* NbAl2 [Pnma]: r²SCAN total magnetic moment per atom 0.0 μB per atom
* LiSrN [No. 131]: rev-vdW-DF2 total magnetic moment per atom 0.0 μB per atom
* Ca3MgSe4 [No. 65]: r²SCAN total magnetic moment per atom 0.0 μB per atom
* Bi4MnFe3O12 [P1]: r2SCAN+U total magnetic moment per atom 0.1 μB per atom
* SrPtIn [No. 62]: r2SCAN+rVV10 total magnetic moment per atom 0.0 μB per atom
* La2InSb4 [P-4m2]: r2SCAN+rVV10 total magnetic moment per atom 0.0 μB per atom
* BaGa2As2 [No. 10]: r2SCANh total magnetic moment per atom 0.0 μB per atom
* Ba5Hf4S13 [No. 139]: r2SCAN+rVV10 total magnetic moment per atom 0.0 μB per atom
* Zr2TaTe6 [C2/m]: rev-vdW-DF2 total magnetic moment per atom 0.0 μB per atom
* Na2MgGeTe4 [No. 121]: r2SCAN+rVV10 total magnetic moment per atom 0.0 μB per atom
* monoclinic MnV2O6: r2SCAN+U (remark: the magnetic order is undecided) total magnetic moment per atom 0.6 μB per atom
* SnS [No. 63]: r2SCAN+rVV10 total magnetic moment per atom 0.0 μB per atom
* InSnO2 [No. 166]: r²SCAN total magnetic moment per atom 0.0 μB per atom
* LiHfON [No. 123]: r²SCAN total magnetic moment per atom 0.0 μB per atom
* Cu2SiTe3 [Cc]: r2SCANh total magnetic moment per atom 0.0 μB per atom
* Sc10In3Te3 [No. 189]: r2SCAN+rVV10 total magnetic moment per atom 0.0 μB per atom
* rock salt ScBi [No. 225]: r²SCAN total magnetic moment per atom 0.0 μB per atom
* Ba3TiTa4O15 [No. 7]: r²SCAN total magnetic moment per atom 0.0 μB per atom
* ordered In0.5Al0.5As [No. 160]: r²SCAN total magnetic moment per atom 0.0 μB per atom
* sarcopside Fe3(PO4)2 [P21/c]: r2SCAN+U (remark: the magnetic order is undecided) total magnetic moment per atom 0.3 μB per atom
* Au2GeP2 [No. 12]: r²SCAN total magnetic moment per atom 0.0 μB per atom
* SrIn2As2 [No. 166]: r²SCAN total magnetic moment per atom 0.0 μB per atom
* alpha-PbO2-type ZnF2: r²SCAN total magnetic moment per atom 0.0 μB per atom
* Pr2TiO5 [No. 62]: r²SCAN (remark: 4f moments left out) total magnetic moment per atom 0.0 μB per atom